Computed values

We ran ωB97M-V/SMD//B3LYP-D4 on Si-O bond breaking by OH⁻(aq) in SiO₂ modeled as a SiF₃-OSiH₃ cluster (1 additional explicit water molecule(s), etchant 1 mol/L, associative pathway) (remark: this method missed its lab check; no saddle was found, so a constrained structure stands in for it; with so few waters the separated reactants lie too high, so the etchant seems too reactive) and found that its Gibbs energy of the first transition state relative to the separated reactants (Si-O forms and H transfer, 25 °C) is 28.4 kJ/mol.
We ran DFT-HSE06 on Au incorporated on the Ga sublattice in zincblende AsGa (charge 0, spin 1, about C3v symmetry, nucleus: Ga with 4 As at 2.45 to 2.47 Å, 3.99 Å from the atom with the most spin, mean of 6 alike) (remark: the ground state is unsure; sensitive to the k-mesh; the isotropic part lacks core polarization) and found that its principal ⁶⁹Ga hyperfine value (smallest in size) is -2.30 MHz, its principal ⁶⁹Ga hyperfine value (middle in size) is -10.6 MHz and its principal ⁶⁹Ga hyperfine value (largest in size) is -11.4 MHz.
We ran DFT-HSE06 on vanadium incorporated on the Mg sublattice in rocksalt MgO (charge 0, spin 3/2, about Oh symmetry, nucleus: V with 6 O at 2.14 Å, part of the defect and with the most spin) (remark: not checked against measurements) and found that its quadrupole coupling eQVzz/h of ⁵¹V is 0.00 MHz.
When GaP (F-43m) with Te replacing 1.56% of the P atoms (3.9×10²⁰ cm⁻³) (neutral dopants in a periodic supercell, undoped r2SCAN lattice parameters, without SOC) is calculated with DFT-r2SCAN (remark: the same calculation in HSE06 missed its lab check; the sampled k-points may miss some valleys), the optical effective mass (undoped host with as many electrons in jellium) is 0.396 m_e and the unscreened plasma energy (undoped host with as many electrons in jellium) is 1.16 eV.
We ran rev-vdW-DF2 on the reaction Ru(cymene)(chd)* → Ru(cyclo[CH2CHCHCHCHCH])(cymene)* + H* on Ru(10-15) precovered with 5.9 CO per nm² (1.69 nm² cell, chd: 1,3-cyclohexadiene, cymene: p-cymene) (remark: this method missed its lab check on clean surfaces' barriers; the barrier may be too high, as the path starts above the reactants' lowest state) and found that its energy of the transition state less that on the clean surface, both relative to the gas is 1.70 eV.
We ran DFT-PBEsol on the W_2 cluster supported on bare rutile TiO₂(110) (most stable structure located, not reacted with the substrate) (remark: the same calculation in r2SCAN+rVV10 missed its lab check; rests on an intact structure that is metastable against reacting with the surface; depends on the slab's thickness) and found that its binding energy per atom against isolated adatoms (positive if bound) is 0.97 eV, its energy to detach one atom as an isolated adatom is 1.93 eV, its energy per atom relative to the bulk metal is 3.54 eV and its binding energy per atom against free atoms (positive if bound) is 5.60 eV.
When an O atom (bonded to C, and to Zr of the surface) of intact adsorbed dicobalt hexacarbonyl tert-butylacetylene on monoclinic ZrO₂(1̄11) hydroxylated to 4.5 bridged OH groups/nm² (at a coverage of 0.75/nm²) is calculated with r²SCAN ΔSCF on r²SCAN+rVV10 geometries (remark: not checked against measurements; at best metastable, as a reacted form is lower; less sure, as electrons probably drifted into a level that the hole pulls down), the core-level O 1s binding-energy shift (relative to O bonded to C in gaseous CCTBA) is -0.68 eV and the final-state (screening) part of the O 1s shift (relative to O bonded to C in gaseous CCTBA) is -1.03 eV.
We ran DD-PBE0 on HSE06 geometries on a defect pair of N incorporated on the O sublattice and W incorporated on the Hf sublattice in HfO₄Zr (Pc) (polar orthorhombic phase, Hf and Zr in alternate (001) planes, charge 0, spin 1/2, on the O site with 2 Hf and 1 Zr at a mean 2.11 Å, about C1 symmetry, nucleus: O with 1 W at 1.99 Å and 2 Zr at 2.06 to 2.20 Å, 1.99 Å from the atom with the most spin) and found that its isotropic ¹⁷O hyperfine coupling a is 0.58 MHz, its axial ¹⁷O hyperfine coupling b (A∥ = a + 2b) is -6.49 MHz, its quadrupole coupling eQVzz/h of ¹⁷O is -3.22 MHz and its net spin on the atom (in its Voronoi cell) is 0.055 electrons.